Calculated properties

Calculations on the (201) surface of Nb6VGe (space group Pm-3) with DFT-r2SCAN yield a work function of 3.89 eV.

Calculations on β-barium borate with DFT-r2SCAN yield a net moment of 0.00 μB/atom.

With r²SCAN+rVV10, we obtain for Ru2P2Se (space group Pmn21) (remark: the magnetic order is undecided) a largest atomic moment of 0.45 μB, a magnetisation of 0.02 T and a size of the spin polarisation at Fermi level of 23 %.

With r²SCAN+rVV10, we obtain for NiWS4 (space group Ibam) a density of 4.19 g/cm³, an energy above competing phases of 257 meV/atom and a cohesive energy of 4.70 eV/atom.